Calculated properties

According to GGA-PBEsol, Re2AuAgO8 in I-4 has a formation energy of -1.06 eV atom⁻¹.
According to r²SCAN, H4MnO2BrCl in Cm (remark: not the ground state) has a formation energy of -1.21 eV atom⁻¹.
At the GGA-PBE level, Sc2AlN3 in P2/m shows a formation energy of -1.57 eV atom⁻¹.
According to r²SCAN, ScNb3Re2 in Imm2 has a formation energy of -0.18 eV atom⁻¹.